DFT results

1. SiOCH, modeled as methylated amorphous SiO$_2$ with 2.8 Si-CH$_3$ and 1.4 OH per nm², reaction OH* + AcOH → OAc* + H2O (AcOH = acetic acid), 1.45 nm² supercell: r²SCAN+rVV10 (remark: not checked against measurements; one patch of a glass that a learned potential made; the slab may have a lower form) ΔE, separated reactants → adsorbed products -0.32 eV, overall reaction energy, separated reactants to separated products 0.08 eV, reaction energy for desorption of the gaseous product 0.40 eV